Simulation summary

[HISS] NbV2 (I41/amd): density of states within about 0.4 eV of the Fermi level = 1.010 states/eV per atom